Simulation summary

According to DFT (PBE), LuPt2Sn [#194] has a shear modulus of 49.6 GPa and an elastic modulus (E) of 132 GPa.